First-principles data

| compound | space group | case | method | remark | result |
|---|---|---|---|---|---|
| hydroxylated monoclinic HfO2(-111), with 2.3 terminal OH and 2.3 bridging OH per nm² | - | band of the antisymmetric Hf-O stretch of O bonded to three Hf and Ti (mixed with the Hf-O stretch of O bonded to Hf and Ti; Ti-O stretch of O bonded to three Hf and Ti; one mode per cell) at the reacting site after the step O-H* + TiCl4 → O-TiCl3* + HCl, 1.3 nm² cell | r2SCAN+rVV10 | such values missed their lab check in r2SCAN+rVV10; the product may have lower forms; less sure, as it couples to atoms that were held | vibrational frequency in the harmonic approximation 532 cm-1; ν̃_harm with H replaced by ²H 535 cm-1 |
| α-cristobalite SiO2(101) with 4.9 single silanols per nm² | - | loss peak (mostly the O-H stretch of hydrogen-bonded OH bonded to Si) in the infrared difference spectrum (after less before, reacting groups only, field normal to the surface, 20 cm-1 line width) of the step O-HfCl3* + HCOOH → O-HfCl2(O2CH)* + HCl (earlier: HfCl4 binds at O-H and loses Cl as HCl), 1.6 nm² cell | r2SCAN+rVV10 | such values missed their lab check in r2SCAN+rVV10; the product may have lower forms | vibrational frequency in the harmonic approximation 3635 cm-1 |
| ordered Hf0.5Zr0.5O2 | No. 7 | pair made of substitutional N on the O site and substitutional W on the Hf site (N_O–W_Hf), polar orthorhombic phase, Hf and Zr in alternate (001) planes, charge 0, at a 3-fold site of O, C1 symmetry, local vibrational mode: the only one, mainly a stretch of W-N | RPBE at r2SCAN's lattice | its lab check passed, but had no case like this | vibrational frequency in the harmonic approximation 944 cm-1 |
| wurtzite ZnO | P63mc | P on O's site, charge 0, Cs symmetry, local vibrational mode: the 2nd highest of 3, in a phonon gap | RPBE at r2SCAN's lattice | its lab check passed, but had no case like this; may depend on the cell's size and k-points | vibrational frequency in the harmonic approximation 358 cm-1 |
| clean (110) surface of molybdenum | - | band of the symmetric Mo-C stretch of CH bonded to two C and Mo (mixed with the symmetric Mo-C stretch of CH bonded to two C and two Mo; one mode per cell) at the reacting site after the step C5H5* → C5H4* + H* (earlier: Cp is adsorbed alone), 1.1 nm² surface cell | r2SCAN+rVV10 | such values missed their lab check in r2SCAN+rVV10; the product may have lower forms | vibrational frequency in the harmonic approximation 354 cm-1; ν̃_harm with H replaced by ²H 341 cm-1 |
| GaP (gallium(III) phosphide) | - | P-on-Ga antisite (P_Ga), charge +1, Td symmetry, local vibrational mode: the highest of 2, mostly of atoms other than the defect's P, in a phonon gap | HSE06 at r2SCAN's lattice | its lab check passed, but had no case like this; the cell may be too small | harmonic vibrational frequency (64-site supercell, single k-point) 288 cm-1 |
| GaN (gallium(III) nitride) | - | pair made of substitutional Be on the Ga site and a F interstitial defect (Be_Ga–F_i), charge -1, Cs symmetry, local vibrational mode: the highest of 7, shared by the defect's Be and F | RPBE at r2SCAN's lattice | - | vibrational frequency in the harmonic approximation 807 cm-1 |
| otherwise clean Si(001)-2×1 | - | band of the Si-H stretch of SiH bonded to three Si (one mode per cell) at the reacting site before the step Br* + H* → HBr(g) (at the two atoms of one dimer (Si-Br and Si-H)), 2.4 nm² cell | r2SCAN+rVV10 | - | vibrational frequency in the harmonic approximation 2175 cm-1; anharmonic frequency (Morse estimate) 2095 cm-1; ν̃_harm with H replaced by ²H 1565 cm-1 |
| hydroxylated α-Al2O3(0001) with a bridging OH density of 15.3 nm⁻² | - | band of the bend of OH bonded to two Al (the 3rd highest in wavenumber of 3 such; one mode per cell) at the reacting site after the step O-H* + O-Hf(OH)3* → (O)2Hf(OH)2* + H2O (earlier: HfCl4 binds at O-H and loses Cl as HCl, then H2O replaces the grafted group's Cl with OH, releasing HCl (three times)), 1.4 nm² surface cell | DFT-PBEsol | such values missed their lab check in r2SCAN+rVV10; the product may have lower forms; less sure, as it couples to atoms that were held | vibrational frequency in the harmonic approximation 881 cm-1 |
| Si0.5Ge0.5(100), with OH on each dimer's Si and H on its Ge, on alternate sides of the row | - | band of the Ge-H stretch of GeH bonded to Ge and two Si (one mode per cell) at the reacting site after the step O-H* + MoO2Cl2 → O-MoO2Cl* + HCl, 1.2 nm² cell | rev-vdW-DF2 | one random arrangement of the alloy; the product may have lower forms | vibrational frequency in the harmonic approximation 2018 cm-1 |
| sphalerite (zinc(II) sulfide) | - | H interstitial defect (H_i), charge +1, C3v symmetry, local vibrational mode: the 2nd highest of 4 found about its light atoms, a bend or wag of H across its bond to S, 2-fold degenerate | RPBE at r2SCAN's lattice | - | harmonic vibrational frequency (64-site supercell, single k-point) 408 cm-1 |
| GaAs (gallium(III) arsenide) | - | pair made of substitutional Zn on the Ga site and a Li interstitial defect (Zn_Ga–Li_i), charge 0, C2v symmetry, local vibrational mode: the 3rd highest of 3 | PBEsol at r2SCAN's lattice | - | harmonic vibrational frequency (64-site supercell, single k-point) 338 cm-1 |